{"formula": "α-quartz SiO2", "sg": "P3221", "case": "As on Si's site next to interstitial H, charge +1, spin 1/2, about C1 symmetry, nucleus: O with 1 Si at 1.66 Å and 1 As at 1.73 Å, 1.73 Å from the atom with the most spin", "xc": "HSE06", "remark": "this charge is never the stable one", "a_iso(¹⁷O) [MHz]": -57.6, "¹⁷O axial hyperfine parameter b with A∥ = a + 2b [MHz]": -38.0, "CQ(¹⁷O) [MHz]": -7.43, "asymmetry parameter of the electric-field-gradient (EFG) tensor": 0.52, "atomic spin population (Voronoi partitioning) [electrons]": 0.205, "Ns↑ − Ns↓ in the atom's PAW sphere [electrons]": 0.008}
{"formula": "monoclinic gallium oxide", "case": "nitrogen on the oxygen site, charge +2, spin 1/2, on the O site with 3 Ga at a mean 1.91 Å, about C1 symmetry, nucleus: O with 1 N at 1.35 Å and 1 Ga at 1.96 Å, 1.35 Å from the atom with the most spin", "xc": "PBEsol on HSE06 geometries", "a_iso(¹⁷O) [MHz]": -14.0, "¹⁷O axial hyperfine parameter b with A∥ = a + 2b [MHz]": -44.2, "CQ(¹⁷O) [MHz]": -10.3, "atomic spin population (Voronoi partitioning) [electrons]": 0.259}
{"formula": "bixbyite indium oxide", "sg": "Ia-3, No. 206", "case": "copper on the indium site, charge +1, spin 3/2, on the In site with 6 O at a mean 2.18 Å, about C1 symmetry, nucleus: O with 1 Cu at 2.08 Å and 3 In at 2.16 to 2.22 Å, 2.08 Å from the atom with the most spin", "xc": "HSE06", "remark": "the ground state is unsure", "a_iso(¹⁷O) [MHz]": -14.4, "¹⁷O axial hyperfine parameter b with A∥ = a + 2b [MHz]": -8.85, "CQ(¹⁷O) [MHz]": -2.92, "asymmetry parameter of the electric-field-gradient (EFG) tensor": 0.51, "atomic spin population (Voronoi partitioning) [electrons]": 0.152, "Ns↑ − Ns↓ in the atom's PAW sphere [electrons]": 0.006}
{"formula": "monoclinic hafnium oxide", "sg": "P21/c, No. 14", "case": "arsenic on the oxygen site, charge +2, spin 1/2, on the O site with 3 Hf at a mean 2.08 Å, about C1 symmetry, nucleus: O with 3 Hf at 2.03 to 2.14 Å, 2.67 Å from the atom with the most spin", "xc": "PBEsol on HSE06 geometries", "remark": "this charge is never the stable one", "a_iso(¹⁷O) [MHz]": -11.4, "¹⁷O axial hyperfine parameter b with A∥ = a + 2b [MHz]": -6.25, "CQ(¹⁷O) [MHz]": -0.69, "atomic spin population (Voronoi partitioning) [electrons]": 0.043}
{"formula": "α-alumina", "case": "pair made of an interstitial hydrogen atom and carbon on the aluminum site, charge +1, spin 1/2, about C1 symmetry, nucleus: O with 1 C at 1.38 Å and 3 Al at 1.97 to 2.17 Å, 1.38 Å from the atom with the most spin", "xc": "HSE06", "remark": "this charge is never the stable one", "a_iso(¹⁷O) [MHz]": -15.4, "¹⁷O axial hyperfine parameter b with A∥ = a + 2b [MHz]": -14.4, "CQ(¹⁷O) [MHz]": -9.06, "asymmetry parameter of the electric-field-gradient (EFG) tensor": 0.21, "atomic spin population (Voronoi partitioning) [electrons]": 0.071, "Ns↑ − Ns↓ in the atom's PAW sphere [electrons]": 0.002}
{"formula": "monoclinic zirconia", "sg": "P21/c, No. 14", "case": "titanium on the zirconium site, charge +2, spin 1, about C1 symmetry, nucleus: O with 3 Zr at 2.04 to 2.16 Å, 2.78 Å from the atom with the most spin", "xc": "r²SCAN on HSE06 geometries", "remark": "a lower, rearranged state exists; in a test radical the isotropic part was over 25% off the all-electron value", "a_iso(¹⁷O) [MHz]": -3.63, "¹⁷O axial hyperfine parameter b with A∥ = a + 2b [MHz]": -3.48}
{"formula": "hafnon (hafnium silicate)", "case": "phosphorus on the silicon site, charge -2, spin 1/2, about C1 symmetry, nucleus: O with 1 P at 1.68 Å and 2 Hf at 2.09 to 2.19 Å, 1.68 Å from the atom with the most spin", "xc": "DD-PBE0 on HSE06 geometries", "remark": "this charge is never the stable one", "a_iso(¹⁷O) [MHz]": -60.1, "¹⁷O axial hyperfine parameter b with A∥ = a + 2b [MHz]": -17.8, "CQ(¹⁷O) [MHz]": -3.11, "atomic spin population (Voronoi partitioning) [electrons]": 0.113}
{"formula": "anatase titanium dioxide", "sg": "I41/amd, No. 141", "case": "copper on the titanium site, charge 0, spin 3/2, about C2v symmetry, nucleus: O with 2 Ti at 1.88 to 1.96 Å and 1 Cu at 1.96 Å, 1.96 Å from the atom with the most spin, mean of 2 alike", "xc": "PBEsol on HSE06 geometries", "remark": "a lower, rearranged state exists", "a_iso(¹⁷O) [MHz]": -20.9, "¹⁷O axial hyperfine parameter b with A∥ = a + 2b [MHz]": -7.46, "CQ(¹⁷O) [MHz]": -3.86, "atomic spin population (Voronoi partitioning) [electrons]": 0.141}
{"formula": "sinoite (disilicon dinitride oxide)", "case": "pair made of a missing silicon atom and a missing oxygen atom, charge -3, spin 1/2, about C1 symmetry, nucleus: O with 2 Si at 1.63 Å, 4.28 Å from the atom with the most spin", "xc": "DD-PBE0 on HSE06 geometries", "a_iso(¹⁷O) [MHz]": -3.80, "¹⁷O axial hyperfine parameter b with A∥ = a + 2b [MHz]": -0.71, "CQ(¹⁷O) [MHz]": -5.55, "atomic spin population (Voronoi partitioning) [electrons]": 0.005}
{"formula": "monoclinic InGaZnO4 (IGZO)", "sg": "P2/m, No. 10", "case": "missing zinc atom, Ga and Zn ordered in rows, charge +1, spin 1/2, about C1 symmetry, nucleus: O with 1 O at 1.32 Å, 1 Ga at 2.03 Å and 1 Zn at 2.18 Å, 1.32 Å from the atom with the most spin", "xc": "DD-PBE0 on HSE06 geometries", "remark": "the state is in doubt", "a_iso(¹⁷O) [MHz]": -39.3, "¹⁷O axial hyperfine parameter b with A∥ = a + 2b [MHz]": -63.0, "CQ(¹⁷O) [MHz]": -13.6, "atomic spin population (Voronoi partitioning) [electrons]": 0.349}
{"formula": "HfZrO4", "sg": "Pc", "case": "Al on Hf's site, polar orthorhombic phase, Hf and Zr in alternate (001) planes, charge +1, spin 1, about C1 symmetry, nucleus: O with 1 Al at 1.94 Å, 1 Zr at 2.41 Å and 1 Hf at 2.57 Å, with the most spin", "xc": "r²SCAN on HSE06 geometries", "remark": "a lower, rearranged state exists; in a test radical the isotropic part was over 25% off the all-electron value", "a_iso(¹⁷O) [MHz]": -52.8, "¹⁷O axial hyperfine parameter b with A∥ = a + 2b [MHz]": -60.2}
{"formula": "rutile tin dioxide", "sg": "P42/mnm, No. 136", "case": "pair made of an interstitial hydrogen atom and nitrogen on the oxygen site, charge +1, spin 1/2, about Cs symmetry, nucleus: O with 3 Sn at 2.06 to 2.07 Å, 2.93 Å from the atom with the most spin, mean of 2 alike", "xc": "DD-PBE0 on HSE06 geometries", "remark": "a lower, rearranged state exists", "a_iso(¹⁷O) [MHz]": -0.30, "¹⁷O axial hyperfine parameter b with A∥ = a + 2b [MHz]": -1.62, "CQ(¹⁷O) [MHz]": 6.41, "atomic spin population (Voronoi partitioning) [electrons]": 0.006}